First-principles data

Interstitial Hf in diamond cubic silicon (charge +2, spin 1, about C3v symmetry, nucleus: Si with 4 Si at 2.35 to 2.36 Å, 5.96 Å from the atom with the most spin, mean of 3 alike) was studied in DD-PBE0 on HSE06 geometries (remark: the ground state is unsure; the isotropic part lacks core polarization), where its isotropic hyperfine constant a(²⁹Si) equals -6.98 MHz and its anisotropic ²⁹Si hyperfine constant b (A∥ = a + 2b) equals -0.31 MHz.